Compound, Space group, Case, Functional, Remark, net magnetic moment of the simulation cell (spin only) [μB], Largest atomic spin magnetic moment [μB]
rhombohedral LiBiO3, "R-3c, no. 167", "N at the O position, x_N = 16.7%", GGA-PBEsol, -, 1, 0.345
GeSi5N8, Pm, "In substituting for Si (site 5 of 5), 1 in 15", GGA-PBE, "doubtful: the moment doesn't fit the electron count, so bands are partly filled on this k-mesh", 0.561, 0.084